[r2SCAN] Pd12Fe6N (R-3m, #166): net moment = 1.26 μB per atom
[r2SCAN+rVV10] BiAu2Ba2As (P-6m2, #187): states at Fermi level with spin-orbit coupling = 0.10 per eV per atom
[r2SCAN] CdO (P63mc, #186): electron mass (in the ab plane) = 0.054 m_e, electron mass (along c) = 0.069 m_e [experiment: CdO (Fm-3m): electron mass 0.14 m_e, electron mass 0.2 m_e (300 K)]
[r2SCAN] Rh6LaSiAs3 (P-6m2, #187) (remark: metallic, and in good metals electrons carry most of the heat): bulk over shear modulus = 2.65, longitudinal sound speed = 5.47 km/s, transverse sound speed = 2.74 km/s, mean sound speed = 3.07 km/s, Debye temperature = 366 K, minimum lattice thermal conductivity = 0.98 W/(m K)